DFT results

## β-Ga2O3 (C2/m), Be on Ga's site
r2SCAN, against HSE06's band edges results
acceptor energy level E<sub>A</sub> measured from the top of the valence band: 1.57 eV
distance of the deepest charge transition level from the closer band edge: 1.57 eV